DFT results

* BaSrAu$_4$Ag$_2$Zn$_4$ [C2/m, No. 12], P = 1.5 GPa: r²SCAN longest distance from Au to its first shell of neighbours 3.345 Å, change in volume -2.204 %
* AgAuCl$_4$ [C2/c, No. 15], biaxially strained by -2% in the (001) plane: r2SCAN+D3(BJ) longest distance from Au to its first shell of neighbours 2.309 Å, strain normal to the (001) plane 2.402 %
* Au$_2$Ag$_8$InSb [C2/m, No. 12], P = 2.5 GPa: r²SCAN longest distance from Au to its first shell of neighbours 3.009 Å, change in volume -2.337 %
* AgAu$_2$TeSe$_3$I [Cm, No. 8], +1.5% [001] uniaxial strain: r²SCAN longest distance from Au to its first shell of neighbours 3.372 Å, mean transverse strain -0.536 %
* AuC$_2$N$_3$ [Cmcm, No. 63], biaxially strained by +1.2% in the (001) plane: HSE06+D3 longest distance from Au to its first shell of neighbours 1.953 Å, strain normal to the (001) plane -0.203 %
* Au$_3$Cu$_5$ [Cmmm, No. 65], P = 6 GPa: r²SCAN longest distance from Au to its first shell of neighbours 2.772 Å, change in volume -3.374 %
* TaAu5 [C2/m], at 9 GPa: r²SCAN longest distance from Au to its first shell of neighbours 3.056 Å, change in volume -4.912 %
* PtAu2 [C2/m], +1.2% uniaxial strain along [100]: r²SCAN longest distance from Au to its first shell of neighbours 2.922 Å, mean transverse strain -0.532 %